Computed values

| Formula | Space group | System | Method | Remark | Result |
|---|---|---|---|---|---|
| Nb4N3 | I4/mmm | Re impurity, Δμ_i ≤ 0 and vacancy E_f ≥ 0 as the only bounds on the rich limits, no limits from other compounds | optB86b-vdW on r2SCAN geometries | the same calculation in r2SCAN missed its lab check | equilibrium activation energy of diffusion by Nb vacancies, from its most stable site (Nb-rich) 5.47 eV; equilibrium activation energy of diffusion by Nb vacancies, from its most stable site (N-rich) 3.46 eV |
| a bilayer of WSSe (Se-W-S from the bottom) on WSSe (S-W-Se from the bottom) midway between AbA BcB and AbA CaC stacking | - | at +2% biaxial strain, sites lettered from the bottom, anions in capitals | optB86b-vdW | not checked against measurements; sensitive to the choice of valence shells | energy relative to AbA BcB stacking 15.30 meV per unit cell; interlayer spacing between the facing atomic planes 3.334 Å |
| reaction Rh(cod)(Cp)* → Rh(Cp)* + cod* on Rh(111) precovered with 7.6 O per nm² | - | 1.57 nm² cell, cod: 1,5-cyclooctadiene | harmonic transition-state theory on optB88-vdW//rev-vdW-DF2 | the same calculation in rev-vdW-DF2 missed its lab check on clean surfaces' barriers; the layer rearranges into a higher form than its reference, and a lower one may exist; the layer has a lower arrangement that the search missed; the saddle has no imaginary mode on a rigid slab; the search may have missed a lower arrangement of the layer; DFT didn't follow the whole path; may be too fast, as any rise to the separated fragments isn't counted | log10 of the forward rate constant in s⁻¹ (200 °C) -7.7; log10 of the forward rate constant in s⁻¹ (300 °C) -4.2; log10 of the forward rate constant in s⁻¹ (400 °C) -1.7 |
| gaseous Mg(OH)(OEt) | - | name: ethoxo(hydroxo)magnesium | binary-encounter-Bethe (BEB) theory on Hartree-Fock orbitals with an ωB97M-V threshold | this method missed its lab check | peak total electron-impact ionization cross section 11.7 Å² |
| bare Au(111) | - | ordered monolayer of the carboxylic acid C7H5F9O2 (R-COOH → RCOO* + ½ H2, R = 1H,1H,2H,2H-perfluorohexyl), 2.75 molecules per nm², 1 per cell | rev-vdW-DF2 | this kind of calculation missed its lab check; such tilts were far too large; without the herringbone reconstruction | tilt of the tails from the surface normal 58 degrees |
| gaseous CrO2Me2 | - | name: dimethyldioxochromium | binary-encounter-Bethe (BEB) theory on Hartree-Fock orbitals with an ωB97M-V threshold | not checked against measurements; its ionization threshold is unsure | electron-impact ionization rate coefficient (Maxwellian electrons, kT = 2 eV) 9.5e-17 m³/s; electron-impact ionization rate coefficient (Maxwellian electrons, kT = 3 eV) 1.1e-15 m³/s |
| Si(110) surface with all other sites capped by H | - | loss peak (mostly the Si-H stretch of SiH bonded to three Si) in the infrared difference spectrum (after less before, reacting groups only, field normal to the surface, 20 cm-1 line width) of the step BCl3(g) → BCl2* + Cl* (at two bonded surface atoms (bare Si and bare Si)), supercell cross-section 1.3 nm² | r2SCAN+rVV10 | not checked against measurements; the product may have lower forms | infrared intensity lost (per cell, as that of one line of the same height) 28 km/mol |
| monoclinic HfO2 | P21/c | sulfur–niobium defect pair (S_O–Nb_Hf), lowest formation energy configuration for each q | r²SCAN | the supercell may bias an open shell's anisotropy; not checked against measurements | slope of the formation energy with tensile biaxial strain in the (001) plane (charge 0) -244 meV/%; slope of the formation energy with tensile strain under uniaxial stress along [100] (charge 0) -14 meV/% |